Simulation summary

Calculations on a surface Hf atom (bonded to 6 O, and to N of the adsorbate; 1.1 Å below the adsorbate-free surface's top heavy atom; one of 2 alike) beside the adsorbed product of the step Hf(NMe2)3* → Hf(NMe2)2* + NMe2* (earlier: Hf(NMe2)4 dissociates at its bond to NMe2) on pristine monoclinic HfO2(-111) (coverage 0.76 × 10¹⁴ cm⁻²) with r2SCAN+rVV10 (remark: the product may have lower forms) yield a length of the shortest hafnium–oxygen bond of 2.08 Å, a length of the longest hafnium–oxygen bond of 2.22 Å and a substrate–adsorbate bond distance d(Hf–N) of 2.34 Å.